When a (110) slab of orthorhombic Nb4V2Si5 [Ibam, no. 72] is calculated with DFT-r2SCAN, the E_vac − EF is 4.97 eV.
We ran DFT-r2SCAN on a (111) slab of tetragonal Mg5Ag3 [I4/mcm, no. 140] and found that its E_vac − EF is 3.80 eV.
When a (100) slab of orthorhombic TaRu2 [Pnma, no. 62] is calculated with DFT-r2SCAN, the E_vac − EF is 4.18 eV.
We ran DFT-r2SCAN on the (20-21) surface of hcp Ni [P63/mmc] and found that its E_vac − EF is 4.75 eV. Measurements on Ni (Fm-3m) find a work function of 4.9 eV (photoelectric).